{"formula": "LiNi2FeO4", "sg": "No. 113", "xc": "PBE+U", "formation energy from the elements [eV/atom]": -1.32}